DFT results

r2SCAN run on Nb4Ti in C2/m, No. 12, (110) slab, thickness t = 13.0 Å finished: work function Φ = 4.00 eV
vdW-DF3-opt2 run on CuAu3, (0001)-oriented slab, ~12 Å thick ({0001} of the parent hexagonal lattice), outermost Au replaced by Ag finished: work function Φ = 5.08 eV
PBEsol run on SnRuLa, (001)-oriented slab, slab thickness of about 10 Å, indexed in the ordered cell, La atoms nearest the surface replaced with Ce finished: work function Φ = 2.95 eV
r2SCAN run on V2CrCo in P4/mmm, (110) surface, 8.1 Å film (remark: doubtful) finished: work function Φ = 4.71 eV
r2SCAN run on Ni3Pt2 in I4/mmm, No. 139, (110) slab, thickness t = 5.7 Å finished: work function Φ = 5.19 eV
HSE06 run on Pd2AuCuSn4 in P-3m1, (11-20) surface, 10.3 Å film finished: work function Φ = 4.56 eV
HSE06 run on Au2V4CN in P-3m1, No. 164, (10-10) slab, thickness t = 7.6 Å finished: work function Φ = 3.38 eV
PBEsol run on GaInAg2Y4 in R-3m, No. 166, (11-20) slab, thickness t = 5.1 Å finished: work function Φ = 3.52 eV